{"formula": "otherwise unpassivated AlAs(110) surface", "case": "reaction CH3* → CH3(g) (desorption of a radical) at a surface Al atom, with a bare neighbouring As atom, 1.36 nm² surface cell", "xc": "RPBE//r2SCAN+rVV10", "remark": "not checked against measurements", "desorption energy [eV]": 1.20}